Sn3TeSe3 (P21/m), neutral Se-on-Sn antisite (next to 4 Se and 2 Te), 28-atom cell, from the pure elements by HSE06 (remark: doubtful: it includes the strain energy of another functional's geometry) → defect formation enthalpy ΔH_f 1.24 eV
La3PSe2 (P-3m1, #164), neutral Se vacancy defect, vs. pure elements, 24 atoms/cell by vdW-DF2 → defect formation enthalpy ΔH_f 4.70 eV
ordered Hf0.5Zr1.5N (P-3m1, #164), neutral interstitial Zr, vs. pure elements, 36 atoms/cell by SOGGA (remark: doubtful: it includes the strain energy of another functional's geometry) → defect formation enthalpy ΔH_f 5.15 eV
In4NAs3 (Amm2, #38), neutral As vacancy defect (site 2 of 2), vs. pure elements, 32 atoms/cell by r2SCAN+D4 → defect formation enthalpy ΔH_f 1.31 eV
TaWSe3Te (Imm2, #44), neutral W vacancy defect, vs. pure elements, 24 atoms/cell by LDA (remark: doubtful: it includes the strain energy of another functional's geometry) → defect formation enthalpy ΔH_f 3.07 eV
ordered Zr0.5Ti1.5CS (P3m1, #156), neutral C vacancy defect (next to 6 Ti), vs. pure elements, 32 atoms/cell by SevenNet-0 (machine-learned potential) → defect formation enthalpy ΔH_f 2.24 eV
Zr-Cu-In compound ZrCu9In2 (R-3m, #166), neutral In-on-Cu antisite defect (site 3 of 3), vs. pure elements, 36 atoms/cell by PBEsol → defect formation enthalpy ΔH_f 0.50 eV
MnPt4Pd3 (I4/mmm), neutral O interstitial, 32-atom cell, from the pure elements by HSE06 (remark: doubtful: it includes the strain energy of another functional's geometry) → defect formation enthalpy ΔH_f 1.79 eV
LaZnSi (P63/mmc), neutral Si interstitial, 36-atom cell, from the pure elements by PET-OMAD-S (machine-learned potential) → defect formation enthalpy ΔH_f 0.37 eV
lithium thallium chloride (LiTlCl4) (C2/m, #12), neutral interstitial Li, vs. pure elements, 36 atoms/cell by r2SCAN+D4 (remark: doubtful: it includes the strain energy of another functional's geometry) → defect formation enthalpy ΔH_f -2.58 eV
ordered Mg0.25Zn0.75S0.75Te0.25 (P3m1, #156), neutral Te-on-S antisite defect (site 3 of 6), vs. pure elements, 48 atoms/cell by PBEsol → defect formation enthalpy ΔH_f 0.85 eV
ordered Cd0.125Zn0.875S0.875Se0.125 (Pm, #6), neutral interstitial S, vs. pure elements, 32 atoms/cell by vdW-DF-cx (remark: doubtful: it includes the strain energy of another functional's geometry) → defect formation enthalpy ΔH_f 1.47 eV
silver mercury fluoride (AgHgF6) (P-1, #2), neutral F vacancy defect (site 2 of 3), vs. pure elements, 32 atoms/cell by SOGGA11 (remark: doubtful: it includes the strain energy of another functional's geometry) → defect formation enthalpy ΔH_f -0.58 eV
ordered CuGa0.5Al1.5 (P-4m2, #115), neutral Al vacancy defect (site 2 of 3), vs. pure elements, 48 atoms/cell by r²SCAN (remark: doubtful) → defect formation enthalpy ΔH_f 2.31 eV
Zn-Al compound Zn7Al (C2/m, #12), neutral Al vacancy defect, 32-atom host supercell, Al-rich regime by BLYP (remark: doubtful) → defect formation enthalpy ΔH_f 0.60 eV
Ta-Mo compound Ta2Mo (I4/mmm, #139), neutral Ta-on-Mo antisite defect, 27-atom host supercell, Ta-rich regime by r²SCAN → defect formation enthalpy ΔH_f 0.21 eV
ordered TiVGe0.5Si0.5 (P4mm, #99), neutral Ge-on-Ti antisite defect (next to 4 Ge and 1 Si), vs. pure elements, 24 atoms/cell by MACE-MPA-0 (machine-learned potential) → defect formation enthalpy ΔH_f 3.11 eV
Hf-Ag-Sn compound Hf5AgSn3 (P6_3/mcm, #193), neutral Hf-on-Sn antisite defect, vs. pure elements, 36 atoms/cell by r2SCAN+rVV10 (remark: doubtful: it includes the strain energy of another functional's geometry) → defect formation enthalpy ΔH_f 1.73 eV
Mo-Ir-Rh compound Mo2IrRh (Pmm2, #25), neutral Rh vacancy defect, vs. pure elements, 32 atoms/cell by HSE06 (remark: doubtful: it includes the strain energy of another functional's geometry) → defect formation enthalpy ΔH_f 3.76 eV
β-KP2SbSe6 (P2_1, #4), neutral P vacancy defect (site 2 of 2), vs. pure elements, 40 atoms/cell by LDA (remark: doubtful: it includes the strain energy of another functional's geometry) → defect formation enthalpy ΔH_f 1.79 eV
YHf5N6 (C2/m), neutral N vacancy (site 2 of 2), 36-atom cell, from the pure elements by PET-OMat-S (machine-learned potential) → defect formation enthalpy ΔH_f 3.61 eV
hafnium titanium vanadium nitride (HfTi3VN5) (Cm, #8), neutral vanadium-on-Ti antisite defect (site 3 of 3), vs. pure elements, 30 atoms/cell by r2SCAN-L (remark: doubtful: it includes the strain energy of another functional's geometry) → defect formation enthalpy ΔH_f 1.43 eV
ordered In0.25Ga0.25Al0.5N (Pm, #6), neutral Al vacancy defect (site 3 of 4), vs. pure elements, 32 atoms/cell by r2SCAN+D4 (remark: doubtful: it includes the strain energy of another functional's geometry) → defect formation enthalpy ΔH_f 9.10 eV
Pb4CdSTe4 (C2/m, #12), neutral Pb vacancy defect (next to 6 Te), vs. pure elements, 30 atoms/cell by MACE-MPA-0 (machine-learned potential) → defect formation enthalpy ΔH_f 1.35 eV